First-principles data

A-La2O3, bismuth replacing lanthanum (Bi_La), net magnetization 0 μB (q = 0), 1 μB (q = -1), metastable geometry for q = 0 by HSE06 (remark: one charge is never the lowest (negative U)) -> ε(0/-) − E_v 4.01 eV, E_c − ε(0/-) 1.23 eV
Al(CH3)2Cl* → Al(CH3)2* + Cl* step on a NiAl(110) slab with Al/Ni termination and 1.2 iPr-amd per nm² already adsorbed, 1.64 nm² cell, iPr-amd: N,N'-diisopropylacetamidinate by harmonic transition-state theory on RPBE//rev-vdW-DF2 (remark: may be too fast, as any rise to the separated fragments isn't counted) -> log10 γ (reaction probability per gas-phase collision with the surface, no blocking by the layer, 300 °C) -18.6
vapor-phase conversion of NbBr5 to Nb(N(CH3)2)Br4 by protonolysis with HN(CH3)2 (byproduct HBr) by ωB97X-D3(BJ) -> newly formed Nb–N bond distance in product 1 1.88 angstrom, first-product Mayer bond order for the newly created Nb–N bond 1.31, charge on Nb in the first product from Hirshfeld population analysis 0.67 e, r(H–Br) for the bond formed in the second product 1.42 angstrom, MBO(H–Br) for the new bond in the second product 0.99
gaseous TaCl4(OtBu), name: (tert-butoxo)tetrachlorotantalum by binary-encounter-Bethe (BEB) theory on G0W0 levels//ωB97X-D3(BJ) (remark: not checked against measurements) -> ionization rate constant K_iz for Maxwellian electrons at T_e = 2 eV 5.3e-16 m³/s, ionization rate constant K_iz for Maxwellian electrons at T_e = 3 eV 5.2e-15 m³/s, ionization rate constant K_iz for Maxwellian electrons at T_e = 5 eV 3.8e-14 m³/s, ionization rate constant K_iz for Maxwellian electrons at T_e = 10 eV 2.1e-13 m³/s
bimolecular gas-phase exchange MoO2Br2 + Ga(CH3)3 → MoO2(CH3)Br + Ga(CH3)2Br by PBE0-D3(BJ)//ωB97X-D3(BJ) (remark: not checked against measurements) -> ΔH_r(T = 298 K) -34.3 kJ mol⁻¹
the reaction SiCl2* → SiCl* + Cl* on Si-terminated Mo5Si3(110) by RPBE//rev-vdW-DF2 -> E_a from the adsorbed reactant 0.88 eV, transition-state energy relative to the gas-phase reactant -0.94 eV
O3* → O2* + O* on Ir(211) already carrying 1.8 × 10¹⁴ CH2CHCH2/cm², A = 1.09 nm² by harmonic transition-state theory on r2SCAN+rVV10//rev-vdW-DF2 (remark: the same calculation in rev-vdW-DF2 missed its lab check on clean surfaces' barriers; a stray imaginary mode, so a lower structure may lie near; an adsorbed state may be short-lived; it may split as it lands; no saddle, as the path falls straight to the products) -> log10 of the forward rate coefficient in s⁻¹ at 200 °C 12.1, log10 of the forward rate coefficient in s⁻¹ at 300 °C 12.1, log10 of the forward rate coefficient in s⁻¹ at 400 °C 12.1
substitutional Ti atom in the top layer of Mo(111) by rev-vdW-DF2 -> vertical position of Ti above the clean surface's outermost atoms 0.10 angstrom, off-centre displacement of the titanium atom 0.10 angstrom, Ti–Mo NN distance 2.55 angstrom, Ti Bader charge 0.83 e, maximum host-atom displacement Δr_max 0.04 angstrom
SrO-terminated tetragonal SrTiO3(001), hydroxylated and reconstructed, with bridging OH (two Sr each) and lattice OH, plus 1.7 adsorbed HF per nm², cell area 1.21 nm² by r2SCAN+rVV10 -> mean atoms-in-molecules (AIM) charge by Bader partitioning for added F with Sr coordination number 2 -0.84 e, d_F-Sr (avg.), added F bound to 2 Sr 2.443 angstrom
MgZnO2 in space group Pmc2₁ doped to 1.3×10²¹ cm⁻³ with H on the O sublattice (3.12% of sites), ordered alloy, periodic array of neutral dopants, site beside 2 Mg and 2 Zn, at the undoped r2SCAN lattice, site symmetry m, no spin-orbit coupling by LAK on r2SCAN geometries (remark: not checked against measurements; another form is close in energy, and other methods may prefer it) -> free-electron-to-donor ratio n/N_D 1
NH3-assisted Si(NH2)2F-N(SiH3)2 + H2O reaction (aqueous Si–N cleavage, silicon nitride cluster model), with 3 extra explicit water molecules and 1 M etchant, via an associative route by r2SCAN-D4/SMD//B3LYP-D4 (remark: this method missed its lab check) -> Gibbs free energy change from the separated reactants to the product complex at 25 °C -49.3 kJ mol⁻¹
zircon-type ZrSiO4, fluorine interstitial (F_i) by r2SCAN with HSE06 band edges (remark: a lower state may be missing; such peaks were too low in GaN) -> luminescence peak if a centre of charge 0 captures an electron radiatively 2.73 eV
a-SiO2 on a-InGaZnO4, O atom (bonded to 1 Si at 1.59 Å and 1 Zn at 1.88 Å with an angle of 134°; 1.7 Å from the defect's centre; 0.7 Å into the amorphous InGaZnO4 from the interface) at interstitial H (charge +1; 2.5 Å into the amorphous InGaZnO4 from the interface) in a stack by r2SCAN ΔSCF on HSE06 geometries (remark: atoms' shifts narrowly missed their lab check; one small model of the interface) -> O 1s BE shift vs. the same atom without the defect 0.52 eV
α-quartz GeO2 (P3_121), aluminum-hydrogen pair (Al_Ge–H_i), ground-state structure at each charge state q by HSE06 (remark: not checked against measurements) -> lowest principal elastic dipole moment at charge 0 (positive sign: defect expands the lattice) -0.4 eV, middle principal value of the elastic dipole tensor P_ij at q = 0 (positive = expands the crystal) 1.1 eV, largest principal value of the elastic dipole tensor in charge state 0 (positive for lattice expansion) 3.4 eV
amorphous indium zinc oxide with an atomic In:Zn ratio of 1:1, In atom (bonded to 5 O; to 6 O without the defect; 3.23 Å from the defect) at interstitial H (charge +1; as a hydroxyl; nearest metals In at 2.6 Å, In at 2.7 Å, In at 2.8 Å, Zn at 3.0 Å and In at 3.1 Å) by r2SCAN (remark: such values missed their lab check, which had only other elements; a learned potential made the glass) -> ¹¹⁵In quadrupole coupling C_Q (eQV_zz/h) -367 MHz, asymmetry parameter η of the electric field gradient tensor 0.70
α-AlF3(01-12) at its fivefold site, reaction Al* + 3 F* + 2 N2H4(g) → Al vacancy + AlF3(N2H4)2(g) at a top Al atom (originally bonded to 5 F), 1.92 nm² cell by RPBE//r2SCAN+rVV10 (remark: not checked against measurements) -> ΔE_overall per atom removed 1.12 eV